Computed values

* GaLaZn [Ima2], on the lattice of LaZnAl: vdW-DF2 density of states within about 0.2 eV of the Fermi level 0.474 states/eV per atom
* cesium silver bismuth bromide double perovskite, at 2 GPa: DFT-PBEsol bulk modulus 37 GPa; vs measured: Cs2AgBiBr6 (Fm-3m) at ambient pressure: bulk modulus = 27.3 GPa
* CaGeIn4O8 [R3m]: rMS-RPBEl energy of formation -1.52 eV/atom
* TaRu3 [P63/mmc]: DFT-r2SCAN density 13.84 g/cm³, mean distance to the nearest neighbour 2.701 Å, lattice constant a 5.555 Å, lattice constant c 4.349 Å, mean distance from the Ru site to its 12 nearest neighbours 2.739 Å
* KSe2Sm [R-3m], at 0.5 GPa: DFT-PBEsol lattice constant a 4.251 Å, lattice constant c 22.33 Å, density 4.952 g/cm³, mean distance to the nearest neighbour 2.996 Å, shortest distance from Sm to its first shell of neighbours 2.903 Å, longest distance from Sm to its first shell of neighbours 2.903 Å
* CN2RuTa2 [Pm]: DFT-r2SCAN density of states within about 0.2 eV of the Fermi level 0.487 states/eV per atom, Drude plasma energy (mean over directions) 2.963 eV, resistivity times mean free path, ρλ (mean over directions) 16.43 10⁻¹⁶ Ω m²
* CrSn4 [Im-3m]: DFT-r2SCAN (remark: without LO-TO splitting) top optical phonon 238 cm-1
* NaLiGa2Te4 [I-4]: mBEEF volume 32.8 Å³/atom
* SSe2Zn3 [P31m]: DFT-HSE06 volume 22.1 Å³/atom
* AlCdSbSe [R3m]: PBEsol+D3(BJ) hole mass (harmonic mean over directions) 0.174 m_e
* GeSe2Ta [P-6m2]: DFT (LDA) density of states within about 0.2 eV of the Fermi level 0.427 states/eV per atom, mean Fermi velocity 4.320 10⁵ m/s
* CdSnS2 [C2/m]: DFT-r2SCAN shortest distance from Sn to its first shell of neighbours 2.815 Å, longest distance from Sn to its first shell of neighbours 2.920 Å
* InAsO4 (indium arsenate) [Cmcm]: MS-PBEl energy of formation -1.34 eV/atom; vs measured: InAsO4 (phase not stated): formation enthalpy = -233.8 kcal/mol (298 K)
* SrMgCu2Ge2 [P-3m1]: SCAN volume 18.6 Å³/atom
* AsPZn [I2_12_12_1]: r²SCAN+SOC hole mass (harmonic mean over directions) 0.242 m_e
* InAl3PSb3 [R3m], on the lattice of GaAl3PSb3: DFT-r2SCAN lowest optical phonon at the zone centre (negative if imaginary) 39.99 cm⁻¹
* SnTa5 [Cmmm]: MACE-MPA-0 (machine-learned potential) volume 18.7 Å³/atom
* AlLi2O4Y [I-42m]: DFT-PBEsol bulk modulus 114 GPa
* CsGaHSb [P3m1]: DFT-PBEsol elastic constant C13 14.36 GPa, elastic constant C33 33.67 GPa, elastic constant C44 16.66 GPa, Poisson's ratio (Hill average) 0.245, longitudinal speed of sound in a polycrystal 3.188 km/s, transverse speed of sound in a polycrystal 1.853 km/s
* AlCaMg [P-62m]: DFT-PBEsol phonon-limited resistivity at 300 K 29.2 μΩ cm
* AgInSn [I4mm]: PET-MAD-S 1.6 (machine-learned potential) volume 22.7 Å³/atom
* AlAuNi2 [P4/mmm]: DFT-PBEsol resistivity times mean free path, ρλ (along c) 23.59 10⁻¹⁶ Ω m², Poisson's ratio (Hill average) 0.300, longitudinal speed of sound in a polycrystal 5.274 km/s, transverse speed of sound in a polycrystal 2.819 km/s, elastic Debye temperature 402.7 K
* Zr2VC3 [P4/mmm]: DFT-r2SCAN density 6.325 g/cm³, mean distance to the nearest neighbour 2.188 Å, lattice constant a 3.235 Å, lattice constant c 13.52 Å, mean distance from the Zr site to its 6 nearest neighbours 2.291 Å
* InIr2Sn [P4/mmm]: DFT (LDA) volume 16.5 Å³/atom